Crystal & Space group & Case & Theory & Remark & Result \\
\hline
Au_6 on monolayer h-BN & - & lowest form found, unreacted with the surface & HSE06+D3(BJ)//r²SCAN+rVV10 & the same calculation in r2SCAN+rVV10 missed its lab check & binding energy per atom relative to isolated adatoms (positive = bound) 1.77 eV; E$_{bind}$ per atom, free-atom reference (positive = stable) 2.09 eV; fragmentation energy, N → 4 + 2 atoms, both fragments adsorbed 2.20 eV \\
reaction Pt(acac)* → Pt* + acac* on Pt(111) & - & acac: acetylacetonate & rev-vdW-DF2 & - & TS Pt···O distance (bond cleavage) 3.33 Å; modulus of the imaginary harmonic frequency of the transition structure on a rigid slab 68 cm⁻¹; total net Bader charge of the adsorbed species in the TS geometry -0.21 e; zero-point energy correction to the forward activation energy -0.06 eV \\
interstitial H in amorphous In-Ga-Zn-O with an In:Ga:Zn atomic ratio of 4:2:3 & - & charge +1, as a hydroxyl whose O is bonded to Zn at 1.98 Å, Zn at 2.05 Å, Zn at 2.06 Å, with the next O 1.78 Å from H & r2SCAN & a learned potential made the glass; this method's wavenumbers just missed their lab check & ν_O-H (harmonic) 3235 cm⁻¹; O–H bond distance 0.989 Å; q$_{Bader}$(H) 0.61 e \\
TiSi & Pnma & (100) surface, outer planes as cut: Ti/Ti/Si/Si at depths of 0.0/1.0/1.8/2.4 Å, axes: 6.5 × 3.6 × 5.0 Å & r²SCAN+rVV10//rev-vdW-DF2 & not checked against measurements & surface energy per unit area (at mid-range chemical potentials) 3.68 J/m² \\
the gas-phase dissociative electron attachment e⁻ + MeCpH → C6H7⁻ (SMILES [CH2]C1=CC=CC1) + H & - & parent molecule: 1-methylcyclopentadiene & CCSD(T)//ωB97X-D3(BJ) & not checked against measurements & thermochemical onset at 0 K 2.96 eV \\
α-cristobalite SiO$_2$(101) surface with 4.9 single silanol groups/nm² & - & reaction O-H* + SiH2(NEt2)2 → O-SiH(NEt2)2* + H2 (first ligand exchange), 1.63 nm² cell & r²SCAN+rVV10 & - & theoretical initial band gap E$_g$ of the thin slab with its surface states 6.71 eV; theoretical electronic gap of the thin slab model with its surface states in the TS structure 4.10 eV; theoretical HOMO–LUMO gap of the thin slab after reaction (including surface states, any gaseous by-product removed) 4.16 eV \\
alpha-Si3N4 & P31c & interstitial P & DD-RSH-CAM & a lower state may be missing; a charge may not be stable; an unsure finite-size correction; the carriers may be the host's own; this method missed its lab check & transition level (5−/3−) above E$_v$ 7.13 eV; transition level (5−/3−) below E$_c$ 0.12 eV \\
(010)-oriented β-Ga$_2$O$_3$ with a hydroxylated surface (5.8 terminal and 5.8 bridging OH/nm² before exchange) on which bromine has displaced 0.7 OH/nm² & - & 1.37 nm² cell & r²SCAN+rVV10 & from a provisional projection & mean ICOHP of the intact Ga–O back bonds before modification, for surface Ga bonded to 1 Br of the added atoms -4.88 eV; mean ICOHP of the intact Ga–O back bonds after modification, for surface Ga bonded to 1 added Br -4.77 eV \\
BCl(NH$_3$)⁺ → B(NH$_3$)⁺ + Cl (gas phase) & - & - & ωB97M-V//ωB97X-D3(BJ) & not checked against measurements & dissociation energy at 0 K 4.14 eV \\
the aqueous equilibrium [Mg(H2PO4)(H2O)5]⁺ ⇌ [Mg(HPO4)(H2O)5] + H⁺ & - & ligand, in any protonation state: phosphate & LC-ωPBE-D3(BJ)/SMD//B3LYP-D4 with no outer waters and a literature proton hydration energy & the same calculation in ωB97M-V/SMD missed its lab check; the method's mean absolute error on like measurements is 4.1 log units & acid ionization constant (pK_a) at 25 °C 6.5 \\
fcc Rh(111)/TaN(001)/fcc Rh(111) junction with 4 atomic layers of rock-salt TaN & - & listed from the bottom up, matched at 15:10:15 surface cells, strained by up to 2.2%, each crystal's close-packed rows turned from the last one's by 4° then 4°, the two leads twinned & PBEsol + Landauer transport & the same calculation in r2SCAN missed its lab check on sharp joins of pure metals; an idealized interface & specific resistance 4.40 fΩ m²; mean electron reflectance 90.6 %; G/A (Landauer) 0.2057 ×10¹⁵ S/m² \\
zinc blende InP & F$\bar{4}$3m & substitutional nitrogen on the phosphorus site, neutral & HSE06 (partly with r²SCAN force constants) + T-matrix & not checked against measurements & ν$_{res}$ for phonon scattering 3.0 THz \\
gas-phase dissociative electron attachment e⁻ + TiCp(NH2)2 → TiCp(NH2)⁻ + NH2 & - & - & ωB97M-V//ωB97X-D3(BJ) & not checked against measurements; a ground state's spin is unsure; spin-contaminated & thermochemical onset at 0 K 3.86 eV \\
low-density a-InGaZnO$_4$ model with ρ = 5.53 g·cm⁻³ & - & In atom (bonded to 5 O; 3.88 Å from the defect) at an O vacancy holding one H (charge +1; as H on metal; the missing O was bonded to 3 Ga and 1 Zn; nearest metals Ga at 2.1 Å, Zn at 2.2 Å, Ga at 2.4 Å, Ga at 2.5 Å and Ga at 3.1 Å) & HSE06 on r²SCAN geometries & such values missed their lab check, which had only other elements; a learned potential made the glass; the structure isn't a minimum in HSE06 & indium-115 quadrupolar coupling C_Q 76 MHz \\
Zr substituting for Al at the Σ9 (221)[1-10] symmetric tilt grain boundary in CsCl-type NiAl & - & one Zr atom per 0.25 nm² of boundary, pulled along its normal at 0 K with the lateral lattice held, 56-site bicrystal 4.0 Å across at its narrowest with boundaries 14 Å apart, strain counted from the clean bicrystal's length, tension positive & r2SCAN & a lower structure of the boundary may exist & normal stress σ at a strain of 0% -4.2 GPa; normal stress σ at a strain of 3% 3.5 GPa; normal stress σ at a strain of 6% 9.7 GPa; normal stress σ at a strain of 9% 14.3 GPa; normal stress σ at a strain of 12% 17.6 GPa; normal stress σ at a strain of 15% 19.5 GPa \\
gas-phase dissociative ionization e⁻ + SnMe3(OAc) → SnMe2(OAc)⁺ + CH3 + 2 e⁻ & - & - & ωB97M-V//ωB97X-D3(BJ) & not checked against measurements & thermochemical onset at 0 K 8.83 eV \\
LaLuO$_3$ crystallized in a perovskite lattice & - & (001) film at 0% biaxial strain, space group Pnma, pseudocubic axes a ≤ b, single domain at 0 K and fixed strain & r²SCAN+rVV10 with PBEsol's Born charges and ε∞ & not checked against measurements & lowest principal static k-value 25.9; intermediate principal value of the static permittivity tensor 28.9; static dielectric constant κ along the highest-permittivity principal axis 32.4 \\
Hf$_{0.5}$Zr$_{0.5}$O$_2$ (polar orthorhombic Pca2₁) doped with Ca on 3.12% of the cation sublattice and charge-balanced by vacancies on 1.56% of O sites & - & (001) film at -3% biaxial strain, one quasi-random Zr16Hf15CaO63 cell, uniform polarization reversal with oxygen crossing the cation planes, through Pbcm & r2SCAN & not checked against measurements & activation barrier for ferroelectric switching 122.6 meV per formula unit; total energy change on polarization reversal with the dopant configuration frozen 1.0 meV per formula unit; ferroelectric polarization P$_s$ along c, half of the total reversal 2P_s 65.0 μC cm⁻² \\
N on O's site in amorphous In-Ga-Zn oxide (In:Ga:Zn = 2:1:3) & - & at an O site originally bonded to Zn at 1.94 Å, Zn at 1.97 Å, In at 2.12 Å, In at 2.27 Å & HISS & a learned potential made the glass; not checked against measurements, and a related check on crystals missed; one site in one model & O-vacancy filling reaction energy vs. ½N$_2$ (q$_{empty}$ = 0, q$_{filled}$ = -1, E$_F$ at CBM, favorable below zero) 0.13 eV; O-vacancy filling reaction energy vs. ½N$_2$ (q$_{empty}$ = +2, q$_{filled}$ = -1, E$_F$ at CBM, favorable below zero) -0.19 eV \\
product complex for the gas-phase ligand-exchange reaction GaF$_3$ + SiH$_2$Cl$_2$ → GaHF$_2$ + SiHCl$_2$F & - & singlet & ωB97X-D3(BJ) & - & entropy difference ΔS vs. free reactants (298 K, 1 bar) -142.8 J/(mol K); Hirshfeld group charge Q of the atoms originating from the first reactant -0.17 e \\
Al(Me-amd)Cl$_2$/CoAl(110) (Al/Co termination) & - & Me-amd: N,N'-dimethylacetamidinate & optB88-vdW//rev-vdW-DF2 & the same calculation in rev-vdW-DF2 missed its lab check & adsorption energy E$_{ads}$ (negative = bound) -2.01 eV; ΔE$_f$ (vs. Al(s), CH$_4$(g), NH$_3$(g), HCl(g), H$_2$(g)) -1.42 eV \\
pristine W(110) & - & HfCl4 adsorbed on a full inhibitor layer of dichlorodimethylsilane (bound by SiMe2Cl2 → SiC2H6* + 2 Cl*; 2.0 per nm²), less one molecule per cell,, 1.48 nm² cell & rev-vdW-DF2//r²SCAN+rVV10 & not checked against measurements; the inhibitors move aside, over an unknown barrier & molecular adsorption energy (negative if bound) -2.61 eV \\
N$_2$ on the bare GaN(10$\bar{1}$0) surface & - & coverage 1.01 per nm², intact & ωB97M-V//r²SCAN+rVV10 & not checked against measurements & adsorption energy (negative if bound) -0.27 eV \\
scission by HF(aq) with CH3COOH(aq) of the Si–N bond in the Si(NH$_2$)$_3$-NH$_2$ cluster model of SiN_x & - & 3 further explicit waters, etchant at 1 mol/L, its parts already together, an alternative to the lowest path found, associative path & ωB97M-V/C-PCM//B3LYP-D4 & this method missed its lab check; ωB97M-V's Si-N barriers are far below those from measured etch rates & ΔG‡(25 °C, largest rise from reactants or any earlier minimum) 42.0 kJ mol⁻¹ \\
hydrogen-covered silicon (001) 2×1 surface & - & reaction SiHSiH3(g) + H* → SiH2(SiH3)* (insertion in a surface bond) at a surface Ge atom next to Si, 2.36 nm² cell & r²SCAN+rVV10 & not checked against measurements; no saddle was found & barrier height with respect to the start of the path 0.00 eV \\
O-site F dopant in amorphous InGaZnO (In/Ga/Zn = 1/2/1) & - & charge -1, as a fluoride ion, with two electrons trapped near it, with F bonded to Zn at 2.02 Å, Ga at 2.04 Å & r2SCAN & a learned potential made the glass; the ion has left its site, so it's more like an interstitial near a neutral vacancy & harmonic wavenumber of the highest localised defect vibration (host immobilised) 331 cm⁻¹; net charge on that F (Bader partitioning) -0.81 e \\
the gas-phase dissociative ionization e⁻ + F3NO → NF3 + O⁺ + 2 e⁻ & - & - & PBE0-D3(BJ)//ωB97X-D3(BJ) & not checked against measurements & thermochemical onset at 0 K 16.89 eV \\
the gas-phase dissociative ionization e⁻ + Ir(hfac)(cod) → Ir(hfac) + cod⁺ + 2 e⁻ & - & cod: 1,5-cyclooctadiene, hfac: hexafluoroacetylacetonato & ωB97M-V//ωB97X-D3(BJ) & not checked against measurements & thermochemical onset at 0 K 13.63 eV \\
gaseous Ir(MeCp)(C4H6) & - & name: (butadiene)(methylcyclopentadienyl)iridium & ωB97X-D3(BJ) & - & E$_{ZPE}$ 5.523 eV \\
[MoO$_2$(C$_2$H$_3$O$_2$)(OH)(H$_2$O)$_2$]⁰(aq) & - & distorted octahedral, singlet, ligand bound by 1 carboxyl O; ligand, in any protonation state: acetate & B3LYP-D4/C-PCM with no outer waters & - & Mo–O coordination distance for the bound carboxyl group 2.032 Å; molybdenum–oxo bond distance 1.701 Å; Mo–OH distance 1.906 Å; shortest Mo–O(aqua) bond length 2.318 Å; maximum Mo–O distance to coordinated water 2.360 Å \\
oxygen vacancy in amorphous In–Ga–Zn–O (In:Ga:Zn = 2:3:1) & - & 174-atom sample no. 4 & DD-PBE0 + transition-state theory with r²SCAN prefactors & a learned potential made the glass; not checked against measurements; corrected for the glass's own relaxation & diffusion activation energy of the defect (charge state +2, 100–400 °C) 1.22 eV; base-10 logarithm of the diffusivity prefactor D$_0$ in cm²/s in the +2 charge state, 100–400 °C -0.6 \\
clean p(2×2)-reconstructed Si(100) surface with asymmetric dimers & - & reaction SnCl4 → SnCl3* + Cl*, 1.18 nm² cell, gas at 10 Pa & transition-state theory on HSE06-D3(BJ)//r²SCAN+rVV10 & r2SCAN+rVV10 missed its lab check on sticking probabilities; a lower, reacted state exists; an upper limit; no saddle was found & log10 of the reaction probability at 250 °C 0.0 \\